We ran rev-vdW-DF2 on HCOOH* → HCOO* + H* on acac-precovered Mo(321) (1.8 acac/nm²) (1.67 nm² cell, acac: acetylacetonate) (remark: this method missed its lab check on clean surfaces' barriers; the layer has a lower arrangement that the search missed; the clean surface's cell may differ in width) and found that its energy of the transition state less that on the clean surface, both relative to the gas is -0.14 eV.
We ran rev-vdW-DF2 on the HCOOH* → COOH* + H* step on an Ru(0001) slab with 1.3 chd per nm² already adsorbed (1.59 nm² cell, chd: 1,3-cyclohexadiene) (remark: this method missed its lab check on clean surfaces' barriers; the search may have missed a lower arrangement of the layer; the clean surface's cell may differ in width) and found that its energy of the transition state less that on the clean surface, both relative to the gas is 0.01 eV.